Calculations on mercury incorporated on the germanium sublattice in rutile germanium oxide [P4<sub>2</sub>/mnm] (charge -1, spin 1/2, about D2h symmetry, nucleus: Ge with 6 O at 1.85 to 1.90 Å, 3.45 Å from the atom with the most spin, mean of 4 alike) with DD-PBE0 on HSE06 geometries (remark: the isotropic part lacks core polarization) yield an isotropic hyperfine coupling A<sub>iso</sub> of the ⁷³Ge nucleus of 1.94 MHz and a b(⁷³Ge) (hyperfine tensor with A∥ = a + 2b) of -0.15 MHz.
Calculations on the gallium–vacancy pair in germanium-I (at the measured lattice, charge -2, spin 1/2, about Cs symmetry, nucleus: Ge with 4 Ge at 2.45 to 2.52 Å, 2.52 Å from the atom with the most spin, mean of 2 alike) with PBEsol on HSE06 geometries (remark: probably depends on the cell's size; sensitive to the k-mesh; rough, as it's sensitive to the k-mesh; the isotropic part lacks core polarization) yield an isotropic hyperfine coupling A<sub>iso</sub> of the ⁷³Ge nucleus of -14.8 MHz and a b(⁷³Ge) (hyperfine tensor with A∥ = a + 2b) of -2.53 MHz.
Calculations on cobalt incorporated on the silicon sublattice in zinc blende Si<sub>0.5</sub>Ge<sub>0.5</sub> (an ordered alloy, charge 0, spin 1/2, about C3v symmetry, nucleus: Ge with 1 Co at 2.35 Å and 3 Si at 2.40 Å, 2.35 Å from the atom with the most spin) with HSE06 (remark: may be spin-contaminated; the isotropic part lacks core polarization) yield an isotropic hyperfine coupling A<sub>iso</sub> of the ⁷³Ge nucleus of -28.5 MHz and a b(⁷³Ge) (hyperfine tensor with A∥ = a + 2b) of -1.85 MHz.